{"compound": "a parallel bilayer of GaSe in AbbA AbbA stacking", "system": "under a vertical pressure of 8 GPa, sites lettered from the bottom, anions in capitals", "method": "LDA", "remark": "not checked against measurements", "energy (enthalpy) relative to AbbA BccB stacking [meV per unit cell]": 462.42, "interlayer spacing between the facing atomic planes [Å]": 3.172}